DFT results

hybrid DFT (HSE06) predicts that La_Hf-Cu_i in baddeleyite-type HfO2 (charge -1, spin 1/2, about C1 symmetry, nucleus: O with 4 Hf at 2.08 to 2.32 Å and 1 Cu at 2.23 Å, 2.23 Å from the atom with the most spin) (remark: this charge is never the stable one) has a PAW-sphere p spin population of the atom of 0.052 electrons. hybrid DFT (HSE06) gives C_O-Ga_Hf in ordered Hf0.5Zr0.5O2 (Pc) (polar orthorhombic phase, Hf and Zr in alternate (001) planes, charge 0, spin 1/2, on the O site with 2 Hf and 1 Zr at a mean 2.11 Å, about C1 symmetry, nucleus: O with 2 Zr at 2.03 to 2.16 Å and 1 Hf at 2.07 Å, 2.7 Å from the atom with the most spin) (remark: this charge is never the stable one) a PAW-sphere p spin population of the atom of 0.022 electrons. hybrid DFT (HSE06) gives Ag_Zn-Sn_Zn in wurtzite ZnO (P6_3mc) (charge +2, spin 1/2, about C1 symmetry, nucleus: O with 3 Zn at 1.95 to 2.00 Å and 1 Ag at 2.03 Å, 2.03 Å from the atom with the most spin) a PAW-sphere p spin population of the atom of 0.164 electrons. hybrid DFT (HSE06) gives Ca_Zr-V_O in monoclinic ZrO2 (charge +1, spin 1/2, on the O site with 3 Zr at a mean 2.09 Å, about C1 symmetry, nucleus: O with 2 Zr at 2.15 to 2.25 Å and 1 Ca at 2.27 Å, with the most spin) (remark: this charge is never the stable one) a PAW-sphere p spin population of the atom of 0.667 electrons. hybrid DFT (HSE06) predicts that Y_Al-Zn_Al in alpha-Al2O3 (R-3c) (charge +1, spin 1, about C1 symmetry, nucleus: O with 3 Al at 1.89 to 1.96 Å, 2.79 Å from the atom with the most spin) has a PAW-sphere p spin population of the atom of 0.571 electrons. hybrid DFT (HSE06) predicts that N_O-N_O in InGaZnO4 (P2/m) (Ga and Zn ordered in rows, charge +2, spin 1, on the O site with 2 Ga and 2 Zn at a mean 1.99 Å and the O site with 3 In and 1 Zn at a mean 2.12 Å, about C1 symmetry, nucleus: N with 1 N at 1.29 Å, 1 Zn at 2.01 Å and 1 In at 2.22 Å, part of the defect and with the most spin) (remark: the ground state is unsure) has a PAW-sphere p spin population of the atom of 0.638 electrons. hybrid DFT (HSE06) gives Pt_Ti in tetragonal SrTiO3 (charge +1, spin 1/2, about C1 symmetry, nucleus: O with 1 Pt at 1.95 Å, 1 Ti at 2.01 Å and 2 Sr at 2.65 to 2.69 Å, 1.95 Å from the atom with the most spin) (remark: some of the distortion may be the host's own) a PAW-sphere p spin population of the atom of 0.071 electrons. hybrid DFT (HSE06) predicts that Zn_Al-Zn_Al in wurtzite AlN (P6_3mc) (charge -1, spin 1/2, about Cs symmetry, nucleus: N with 4 Al at 1.88 to 1.90 Å, 2.95 Å from the atom with the most spin, mean of 2 alike) has a PAW-sphere p spin population of the atom of 0.013 electrons. hybrid DFT (HSE06) gives B on Si's site next to P on Si's site in Si2N2O (Cmc21) (charge -1, spin 1/2, about C1 symmetry, nucleus: O with 1 Si at 1.63 Å and 1 P at 1.65 Å, 1.65 Å from the atom with the most spin) (remark: this charge is never the stable one) a PAW-sphere p spin population of the atom of 0.065 electrons. hybrid DFT (HSE06) gives Mn_Mg in MgO (Fm-3m) (charge 0, spin 5/2, about Oh symmetry, nucleus: O with 5 Mg at 2.06 to 2.11 Å and 1 Mn at 2.16 Å, 2.16 Å from the atom with the most spin, mean of 6 alike) a PAW-sphere p spin population of the atom of 0.035 electrons. hybrid DFT (HSE06) predicts that C_N-O_N in hexagonal BN (at the measured lattice, charge +1, spin 1/2, about Cs symmetry, nucleus: N with 3 B at 1.43 to 1.46 Å, 2.53 Å from the atom with the most spin) has a PAW-sphere p spin population of the atom of 0.019 electrons. hybrid DFT (HSE06) gives Co_La in A-type La2O3 (charge -1, spin 3/2, about C3v symmetry, nucleus: O with 1 Co at 2.00 Å and 3 La at 2.43 to 2.49 Å, 2.0 Å from the atom with the most spin, mean of 3 alike) a PAW-sphere p spin population of the atom of 0.042 electrons.